Computed values

Compound	Symmetry	System	Theory	Remark	Result
cleavage of the Si-N bond in Si(NHSiH₃)₂F-NHSiH₃ (Si3N4 cluster model) by aqueous HF in the presence of H₃PO₄	-	1 M pre-complexed etchant, +3 explicit H2O, associative route	r²SCAN-D4/SMD//B3LYP-D4	this method missed its lab check; the change with temperature is unreliable; ωB97M-V's Si-N barriers are far below those from measured etch rates	log10 of the Eyring rate per bond in s⁻¹ (80 °C, 1 mol/L of preassociated etchant) 2.3; log10 of the Eyring rate per bond in s⁻¹ (160 °C, 1 mol/L of preassociated etchant) 4.5
bare Mo(110)	-	H2 adsorbed on a full inhibitor layer of methoxytrimethylsilane (bound by SiMe3(OMe) → SiC4H11O* + ½ H2; 2.6 per nm²), 1.54 nm² cell	rev-vdW-DF2//r²SCAN+rVV10	r2SCAN+rVV10 missed its lab check on layers' densities and losses; the adsorbed molecule has a nearly broken bond	molecular adsorption energy (negative if bound) -0.39 eV
layered hexagonal (held flat) AlN with Cr on 33.3% of the cation sites	-	stress-free, one quasi-random Al32Cr16N48 cell	r²SCAN+rVV10	an electronic state is unsure	mean Bader charge of Al 2.52 e; mean Bader charge of Cr 1.58 e; mean Bader charge of N -2.21 e
amorphous MoO₃, OH coverage 4.1 nm⁻² (native MoOx model)	-	tetrakis(dimethylamido)hafnium adsorbed on a full inhibitor layer of (dimethylamino)trimethylsilane (bound by SiMe3(NMe2) + H* → SiC3H9* + C2H7N; 2.7 per nm²), less one molecule per cell,, in-plane cell area 1.46 nm²	transition-state theory on rev-vdW-DF2//r²SCAN+rVV10	not checked against measurements; one patch of a glass that a learned potential made; with estimated vibrations	Arrhenius activation energy of molecular desorption (250 °C) 1.03 eV; log10 of the rate constant of molecular desorption in s⁻¹ (150 °C) 7.6; log10 of the rate constant of molecular desorption in s⁻¹ (250 °C) 10.0; log10 of the rate constant of molecular desorption in s⁻¹ (350 °C) 11.6
reaction 3 Rh(CH2CHCH2)3(g) + 8 SiH3Cl(g) → Rh3Si4(s) + 9 CH3CHCH2(g) + 4 SiCl2(g) + 15/2 H2(g)	-	-	optB88-vdW//rev-vdW-DF2	this method missed its lab check, putting depositions too far uphill	electronic reaction energy -5.62 eV; reaction free energy with each gas at 1 bar (200 °C) -12.41 eV; reaction free energy with each gas at 1 bar (300 °C) -13.83 eV; reaction free energy with each gas at 1 bar (400 °C) -15.24 eV
hydroxylated α-Al₂O₃(0001) surface with 15.3 bridging OH groups per nm²	-	B atom (in BCl2; bonded to 2 Cl, and to O of the surface) of the adsorbed product of the step O-H* + BCl3 → O-BCl2* + HCl, surface coverage 0.73 nm⁻²	r²SCAN on r²SCAN+rVV10 geometries	the product may have lower forms; less sure, as electrons probably drifted into a level that the hole pulls down	Bader charge of B (with the core hole, counting its charge) 1.23 e; adsorbate's gain of Bader electrons with the core hole (which overstates the charge transfer) 0.60
ditantalum carbide	P3̄m1, No. 164	interstitial Ru (Ruᵢ) diffusion	RPBE on r²SCAN geometries	not checked against measurements; a lower, disordered structure isn't counted	migration barrier (within the (001) plane) 2.34 eV; migration barrier (in all three dimensions) 3.00 eV; solution energy at the highest saddle (against bulk Ru) 8.56 eV
amorphous ternary oxide containing indium and zinc in a mole ratio of 1 to 3	-	Zn atom (bonded to 4 O; 3.64 Å from the defect) at an O vacancy holding one H (charge +1; as H on metal; the missing O was bonded to 1 In and 3 Zn; nearest metals Zn at 1.9 Å, Zn at 2.0 Å, In at 2.3 Å, Zn at 2.4 Å and Zn at 3.1 Å)	HSE06 on r²SCAN geometries	such values missed their lab check; a learned potential made the glass	quadrupole coupling C_Q of ⁶⁷Zn 18.4 MHz